r2SCAN+rVV10 run on clean copper (111) surface, (tert-butylimido)tris(dimethylamido)tantalum adsorbed on a full inhibitor layer of butanethiol (bound by BuSH → C4H9S* + ½ H2; 6.1 per nm²), surface cell area 1.48 nm² finished: nearest molecule-to-inhibitor H-H distance = 2.31 angstrom, z-position of the precursor Ta relative to the top heavy atom of the undisturbed layer = 4.5 angstrom, total Bader charge of the adsorbed molecule = 0.01 e
r2SCAN+rVV10 run on clean tungsten (110) surface, tricarbonyl(cycloheptatriene)molybdenum adsorbed on a full inhibitor layer of ethanol (bound by EtOH → C2H5O* + ½ H2; 6.7 per nm²), surface cell area 1.48 nm² finished: nearest molecule-to-inhibitor H-H distance = 2.18 angstrom, z-position of the precursor Mo relative to the top heavy atom of the undisturbed layer = 3.1 angstrom, total Bader charge of the adsorbed molecule = -0.13 e
r2SCAN+rVV10 run on Si₀.₅Ge₀.₅(100) whose mixed Si-Ge dimers bear OH on Si and H on Ge, on alternating sides of the row, tricarbonyl(trimethylenemethane)ruthenium adsorbed on a full inhibitor layer of (dimethylamino)trimethylsilane (bound by SiMe3(NMe2) + H* → SiC3H9* + C2H7N; 3.3 per nm²), less one molecule per cell,, surface cell area 1.22 nm² (remark: one random arrangement of the alloy) finished: nearest molecule-to-inhibitor H-H distance = 2.15 angstrom, z-position of the precursor Ru relative to the top heavy atom of the undisturbed layer = 1.0 angstrom
r2SCAN+rVV10 run on bare TiN(100), tricarbonyl(cycloheptatriene)molybdenum adsorbed on a full inhibitor layer of ethanol (bound by EtOH → C2H5O* + ½ H2; 6.7 per nm²), less one molecule per cell,, 1.78 nm² cell finished: nearest molecule-to-inhibitor H-H distance = 2.05 angstrom, z-position of the precursor Mo relative to the top heavy atom of the undisturbed layer = 2.4 angstrom, total Bader charge of the adsorbed molecule = -0.01 e